Q: What does RPBE//rev-vdW-DF2 give for SiF3* dissociation to SiF2* + F* over Si-terminated HfSi(210) (lattice constants b < c < a) (remark: not checked against measurements)?
A: The reaction energy (each species adsorbed separately) is -0.10 eV.

Q: What does RPBE//rev-vdW-DF2 give for Al–CH3CH(CH2)CH3 bond scission in adsorbed Al(CH3CH(CH2)CH3)2(EtCp) giving Al(CH3CH(CH2)CH3)(EtCp)* + CH3CH(CH2)CH3* on RuAl(110) with mixed Al/Ru termination (remark: this method puts whole depositions too far uphill; an adsorbate's ring lies on the surface, and has nearly left its metal)?
A: The reaction energy (each species adsorbed separately) is -0.49 eV.

Q: What does rev-vdW-DF2 give for loss of the acetylacetonate ligand from Al(acac)(CH3)* giving Al(CH3)* + acac* on Rh(100) (acac: acetylacetonate) (remark: this method puts whole depositions too far uphill)?
A: The reaction energy (each species adsorbed separately) is 0.59 eV.

Task: estimate the RPBE//r²SCAN+rVV10 result for the reaction Br* + H* → HBr(g) (recombinative desorption) at the two atoms of the upper terrace's last dimer (Si-Br and Ge-H) on rebonded SB step model of otherwise clean Si(001)-(2 × 1) (surface supercell of 4.73 nm²) (remark: not checked against measurements; a structure isn't fully relaxed; the steps were kept buckled, though a level form with spins is lower in some methods).
Answer: reaction energy (to the adsorbed products, before desorption) 2.07 eV

Task: estimate the r²SCAN on r²SCAN+rVV10 geometries result for the reaction Si-H + HBr → Si-Br + H2 of one molecule with one Si-H bond in amorphous Si40C44H60 (SiC:H, [H] = 42 at.%) (cleavage of one 1.49 Å bond chosen for a low-lying transition state, between an attacked Si bonded to 1 H and 3 C and a leaving H bonded to 1 Si) (remark: the same calculation in r2SCAN+rVV10 missed its lab check on reaction energies; the glass is a bond-switching model).
Answer: reaction energy (from the free gas and the empty glass, with the by-product removed to the gas, negative if favourable) -0.48 eV

Q: What does rev-vdW-DF2 give for the SiH2Cl2* → SiHCl2* + H* step on Si-terminated CoSi2(111) at an N,N'-diisopropylacetamidinate (iPr-amd) precoverage of 1.3 nm⁻² (1.49 nm² cell, iPr-amd: N,N'-diisopropylacetamidinate) (remark: not checked against measurements)?
A: The reaction energy (each species adsorbed separately) is -1.13 eV.

Q: What does RPBE//r²SCAN+rVV10 give for the ligand transfer F* + SiFCl3 → Cl* + SiF2Cl2, which hands Cl to a top Al atom (originally bonded to 3 O and 3 F) on fluorinated α-Al2O3(0001), with 15.3 F per nm² (1.37 nm² cell) (remark: not checked against measurements; a surface atom is also pulled from its site)?
A: The reaction energy (from the separated reactants to the adsorbed products, before desorption) is 2.27 eV.

Q: What does RPBE//rev-vdW-DF2 give for the elementary step N2H4* → NH2NH* + H* on Ir(211) precovered with 1.6 cyclopentadienyl groups per nm² (A = 1.82 nm²) (remark: not checked against measurements)?
A: The reaction energy (each species adsorbed separately) is -0.73 eV.

Task: estimate the optB88-vdW//rev-vdW-DF2 result for the reaction Al(CH3)Cl* → Al(CH3)* + Cl* on Al/Cu-terminated η2-CuAl(001) (axes b < c < a) (remark: this method puts whole depositions too far uphill).
Answer: reaction energy (each species adsorbed separately) 0.06 eV

Q: What does rev-vdW-DF2 give for the reaction Zr(CH3)(Cp)* → Zr(Cp)* + CH3* on Al-terminated D023-ZrAl3(110) (remark: this method puts whole depositions too far uphill)?
A: The reaction energy (each species adsorbed separately) is -0.08 eV.

Q: What does RPBE//rev-vdW-DF2 give for the reaction CH3CCH* → CH2CCH* + H* on Hf/N-terminated HfN(100) (remark: not checked against measurements)?
A: The reaction energy (each species adsorbed separately) is -0.09 eV.

Q: What does rev-vdW-DF2 give for Ta(CH3)(NH)Cl2(ads) → Ta(NH)Cl2(ads) + CH3(ads) on ε-TaN(10-11) (N termination) (remark: this method puts whole depositions too far uphill)?
A: The reaction energy (each species adsorbed separately) is -0.54 eV.